First-principles data

near-interface V_In at the cation-terminated In0.5Ga0.5As(001)/Al2O3 interface, 6.4 Å into the In0.5Ga0.5As from interface 2, the lower cation-terminated (001) face of In0.5Ga0.5As against Al2O3, at a site bonded to 4 As | hybrid DFT (HSE06) (remark: one site in one model; shallow levels aren't counted; the defect moves or rebonds away from this site) | charge state with minimum formation energy at the In0.5Ga0.5As VBM: 3 e | lowest-energy charge state with the Fermi level at the In0.5Ga0.5As CBM: -2 e